Calculated properties

Crystal	Space group	Case	expt.	Method	Remark	Result
YbBiSb	Amm2	(100) surface plane, 11.4 Å film	-	r²SCAN	doubtful: it includes the strain energy of another functional's geometry	surface energy per unit area 0.56 J/m^2
Al3N2As	P3m1	(11-20) surface, 6.5 Å film	-	GGA-PBEsol	-	mean NN distance 1.947 Å; film thickness measured between the outermost atomic centers 6.621 Å; minimum nearest-neighbour distance 1.813 Å
LaNdH6	R-3m	-	-	LDA	-	cell length a 3.790 Å; length of lattice vector c 18.58 Å
CoNbO4	C2/m	(100) surface plane, 17.3 Å film	-	HSE06	doubtful: the cells may differ in a second way, such as a distortion that only some of them made, so their differences needn't come from the stated change	calculated smallest direct gap 2.664 eV
In4GaSb5	Cm	-	-	GGA-PBE	-	V/N 35.2 Å³ per atom
TaMoSe4	Cm	sheet, 2 layers	-	PBE+D3(BJ)	-	cleavage energy 0.64 J/m^2
YSc2InN4	I4/mmm	(100) surface plane, 9.3 Å film	-	RPBE	-	calculated smallest direct gap 0.990 eV
karrooite (MgTi2O5)	-	(001) surface plane, 10.0 Å film	-	r²SCAN	-	surface energy per unit area 1.41 J/m^2
Ti4C3N	R-3m	neutral N vacancy, 32-atom cell	-	GGA-PBE	-	electronic DOS in a window of about ±0.4 eV centered on the Fermi energy 0.238 states/eV per atom
WMoS3Te	Pm	-	-	rev-vdW-DF2	-	lowest ω_opt(Γ) (< 0 if imaginary) 123.1 cm-1
Mo6RuNi	Pm-3	Pt_Ni, 1 in 4	-	BLYP	-	electronic DOS in a window of about ±0.4 eV centered on the Fermi energy 1.110 states/eV per atom
InBP2	P3m1	(11-20) surface, 5.4 Å film	-	GGA-PBE	doubtful: it includes the strain energy of another functional's geometry	surface energy per unit area 0.17 J/m^2
NiAl3	Cmmm	neutral V_Al (next to 8 Al and 4 Ni), 48-atom cell	-	GGA-PBEsol	-	electronic DOS in a window of about ±0.4 eV centered on the Fermi energy 0.404 states/eV per atom
cassiterite (SnO2)	-	neutral O_i, 24-atom cell, Sn-rich	-	LDA	doubtful: it includes the strain energy of another functional's geometry	energy of formation 4.62 eV
BaLu2Zr	P-6m2	(11-20) surface plane, 3.5 Å film	-	PET-OMAD-S (machine-learned potential)	-	surface energy per unit area 0.93 J/m^2
SnGe4Si	P3m1	In substituting for Ge (site 7 of 8), 1 in 24	-	GGA-PBE	doubtful	length of lattice vector c 20.37 Å; lattice volume change on a per-atom basis 1.375 %
3C-SiC	-	N_C, 1 in 27	-	WC	doubtful	cell spin magnetic moment 0.210 μ_B; maximum atom-resolved spin moment 0.001 μ_B
MgTaVO6	Amm2	-	-	PBE+U	doubtful	conduction-band effective mass 2.61 m₀
CuCrS2	R3m	(11-20) surface plane, 7.0 Å film	-	HSE06	-	maximum atom-resolved spin moment 3.178 μ_B
Mo3Ru3Co	R3m	(11-20) surface plane, 4.0 Å film	-	GGA-PBEsol	-	electronic DOS in a window of about ±0.2 eV centered on the Fermi energy 1.246 states/eV per atom; spin polarization near E_F -7.54 %; maximum atom-resolved spin moment 1.353 μ_B
TiTaC	Imma	neutral C vacancy (next to 2 Ta and 4 Ti), 24-atom cell	-	r²SCAN	-	electronic DOS in a window of about ±0.4 eV centered on the Fermi energy 0.659 states/eV per atom
NbMo	Cmmm	(010) surface plane, 11.5 Å film	-	GGA-PBE	doubtful	electronic DOS in a window of about ±0.2 eV centered on the Fermi energy 0.860 states/eV per atom
Al4PN3	-	sheet	-	SevenNet-0 (machine-learned potential)	doubtful: the cell and its end members may not have kept one structure	ΔE_mix vs. isostructural 2D AlN and 2D AlP 217.7 meV/atom
Mg6SiSnGe	Imm2	(100) surface, 9.2 Å film	-	GGA-PBE	-	mean NN distance 2.742 Å; film thickness measured between the outermost atomic centers 7.592 Å; minimum nearest-neighbour distance 2.667 Å
CdZnO2	Cm	(010) surface plane, 6.8 Å film	-	r²SCAN	-	surface energy per unit area 0.95 J/m^2
Au3Ag	C2/m	(010) surface plane, 4.3 Å film	-	GGA-PBEsol	-	mean NN distance 2.794 Å; film thickness measured between the outermost atomic centers 2.809 Å; minimum nearest-neighbour distance 2.762 Å
Rh2O3	R-3c	(0001) surface plane, 4.6 Å film	-	GGA-PBEsol	-	surface energy per unit area 1.33 J/m^2
L12 TiPt3	-	(111) surface plane, 13.5 Å film	-	optB88-vdW	doubtful: it includes the strain energy of another functional's geometry	surface energy per unit area 1.98 J/m^2
Sc2In2GaN5	R3m	-	-	LDA	-	cell length a 3.171 Å; length of lattice vector c 38.07 Å
CuI	P3m1	-	CuI (F-43m): electron mass 0.33 m_e (from emission band temperature shift, exciton-electron collision emission)	PBE+D3(BJ)	-	conduction-band effective mass 0.21 m₀
MnP-type PdSi	Pnma	-	-	WC	-	electronic DOS in a window of about ±0.4 eV centered on the Fermi energy 0.269 states/eV per atom
PbSiC2	P3m1	-	-	HSE06@PBE	-	calculated electronic band gap 1.37 eV